Simulation summary

Calculations on a neutral Pt-on-V antisite (site 2 of 5) in V12Pt3As in Pmmm (32-atom cell, from the pure elements) with r2SCAN+SOC yield a formation energy of -0.04 eV.